First-principles data

According to r²SCAN+rVV10 shifted to the HSE06 gap, K2ZrTe3 [P21/c] has a theoretical excess of the optical onset over the energy gap of 0.01 eV, an energy at which direct absorption first reaches 10 per micrometre of 0.80 eV, an α at 589 nm (direct transitions only) of 6.5 per μm and a photovoltaic efficiency limit of a 0.5 μm film from direct optical transitions of 23.9 %. According to r²SCAN+U+rVV10, Tl2GaCrCl6 [P-1, triclinic] has an energy above hull (E_hull) of 68 meV per atom, a density of 4.78 g/cm^3 and a heat of formation with spin-orbit effects included of -1.150 eV per atom. At the r²SCAN+rVV10 level, Cs2U2NpSe6 [C2/m, monoclinic] shows a U magnetic moment of 2.38 μB and a Np magnetic moment of 3.68 μB. According to r²SCAN+U, alpha-VO(TeO3) has an average atomic basin volume of vanadium from Bader analysis of 7.1 Å3, an average atomic basin volume of tellurium from Bader analysis of 16.1 Å3 and an average atomic basin volume of oxygen from Bader analysis of 13.5 Å3. According to r2SCAN, RbAcHgO3 [P21/m] has a m_e* of 0.80 m0. At the r2SCAN level, Ni4CuSi [C2/m] shows a C44 of 121 GPa, a C55 of 84.4 GPa, a C66 of 81.9 GPa, a C15 of -44.6 GPa, a C25 of -23.0 GPa and a C35 of 61.7 GPa. According to r2SCAN, LaRh2B [P6_222, hexagonal] has an average net Bader charge per La atom of 1.52 e, an average net Bader charge per Rh atom of -0.68 e and an average net Bader charge per B atom of -0.16 e. At the r2SCAN level, La3Au4Zn2 [Amm2] shows an optical reflectivity R at 450 nm of 44 %, an optical reflectivity R at 550 nm of 59 %, an optical reflectivity R at 633 nm of 66 % and an optical reflectivity R at 650 nm of 66 %. At the r2SCAN level, LaN2 [C2/c, monoclinic] shows an absorptive part of the interband relative permittivity at 0.5 eV of 18, an absorptive part of the interband relative permittivity at 0.75 eV of 4.3, an absorptive part of the interband relative permittivity at 1 eV of 1.7, an absorptive part of the interband relative permittivity at 1.25 eV of 1.0, an absorptive part of the interband relative permittivity at 1.5 eV of 0.80 and an absorptive part of the interband relative permittivity at 2 eV of 0.83. At the r²SCAN+rVV10 level, YPSe3S [P-1] shows a shear modulus of 11.7 GPa, an elastic modulus of 29.2 GPa, a negative ratio of transverse to axial strain of 0.25, a density of 4.04 g/cm^3, a bulk modulus under hydrostatic loading of 16.3 GPa and a universal anisotropy factor A_U of 3.1. At the r²SCAN shifted to the HSE06 gap level, Sr22Nb10O47 [P1, triclinic] shows an energy at which direct absorption first reaches 1 per micrometre of 5.13 eV, a theoretical excess of the optical onset over the energy gap of 0.99 eV, an energy at which direct absorption first reaches 10 per micrometre of 5.52 eV, an α at 589 nm (direct transitions only) of 0.00 per μm and a photovoltaic efficiency limit of a 0.5 μm film from direct optical transitions of 0.0 %. At the r2SCAN level, Ni2MnAl [I4/mmm, tetragonal] shows a number of 3d electrons per nickel atom in filled states of 8.9, a barycentre of the filled part of the Ni 3d band referenced to the Fermi energy of -2.62 eV, a number of 3d electrons per manganese atom in filled states of 5.6, a barycentre of the filled part of the Mn 3d band referenced to the Fermi energy of -3.06 eV, a number of 3p electrons per aluminum atom in filled states of 2.8 and a barycentre of the filled part of the Al 3p band referenced to the Fermi energy of -4.01 eV. According to r²SCAN+rVV10, C8H8O2S2 [P-1, triclinic] has a hole eff. mass (5° from [101]) of 3.2 m0, a hole effective mass at 24° from the a* axis of 5.3 m0 and a hole mass m_h at 3° off the b-axis of 24 m0. According to r2SCAN, Hf3Co5B2 [P4/mbm] has an electronic density of states N(E_F) with SO coupling of 0.29 per eV per atom and an atomization energy per atom with SOC of 5.85 eV per atom. According to HSE06, Na3Sr3GaP4 [P6_3mc, hexagonal] has a theoretical bandgap of 1.41 eV. According to r2SCAN, beta-BiNbO4 has a Pugh's ratio B/G of 1.80, a longitudinal speed of sound of 4.55 km/s, a transverse speed of sound of 2.57 km/s, an average acoustic velocity of 2.86 km/s, a T_Debye of 355 K and a minimum lattice thermal conductivity of 0.94 W/(m·K). According to r2SCAN, ScSe [P6_3/mmc, hexagonal] has a T_lum (film thickness 10 nm) of 47 %, a width of the hyperbolic region of 0.00 eV and an absorptive part ε_2 of the interband dielectric function averaged from 800 to 2500 nm of 20. According to r2SCAN, Sc8CuIn3 [P63mc] has a bulk elastic modulus of 72 GPa. At the r2SCAN level, YMgSn [I4/mmm, tetragonal] shows a volume per atom of 25.6 Å³ per atom. At the r²SCAN+U level, CaNiCrO(PO4)2 [Pnma, orthorhombic] shows an average atomic basin volume of calcium from Bader analysis of 12.5 Å3, an average atomic basin volume of nickel from Bader analysis of 8.8 Å3, an average atomic basin volume of chromium from Bader analysis of 7.1 Å3, an average atomic basin volume of phosphorus from Bader analysis of 2.8 Å3 and an average atomic basin volume of oxygen from Bader analysis of 14.7 Å3. According to r²SCAN+rVV10, Cu2AlCl6 [Ibam, orthorhombic] has a magnetization M of 0.11 μB per atom. At the r2SCAN level, MgPdZn3 [P21/m] shows an unscreened plasma frequency of 4.99 eV, an rms Fermi velocity ⟨v_F²⟩^(1/2) of 7.99 ×10⁵ m/s, a ρ_0 × λ of 16.7 ×10⁻¹⁶ Ω m², a lowest free-carrier plasma energy of 4.11 eV, a plasma frequency along the direction where it is highest of 5.64 eV and a figure of merit ρλ along the optimal transport axis of 13.9 ×10⁻¹⁶ Ω m². At the r2SCAN level, W2FeRh9 [P4/mmm] shows a heat of formation of -0.23 eV per atom. According to HSE06, CePuPS [R3m, rhombohedral] has a theoretical bandgap of 0.00 eV.